CaAl5 (P6/mmm), (11-20) surface plane by r2SCAN+rVV10 => specific surface energy 1.06 J/m2
ScIr2In (P4/mmm), (1 0 1) surface plane by r2SCAN meta-GGA => specific surface energy 1.87 J/m2
Be8PbSn7As12P4 (P1), (1-10) surface by r2SCAN meta-GGA (remark: may be polar) => specific surface energy 0.87 J/m2
ordered Hg0.25Zn0.75Se (P-43m), (1 1 0) surface plane by r2SCAN meta-GGA => specific surface energy 0.34 J/m2